Computed values

| formula | space group | functional | largest lasting moment of a d shell in the paramagnet [μB] | largest instantaneous moment of a d shell [μB] |
|---|---|---|---|---|
| C4H14F2CoN2O6 | P21/c | PBEsol+DMFT | 2.898 | 2.915 |